First-principles data

CuS$_{2}$O$_{7}$ [P$\bar{1}$, no. 2] by r2SCAN+U → maximum integrated spin magnetization within an atomic sphere 0.78 μ_B
SrRuVO6 [P3] by r²SCAN → m$_{h}$* (ab plane) 6.5 m_0, c-axis hole effective mass 16 m_0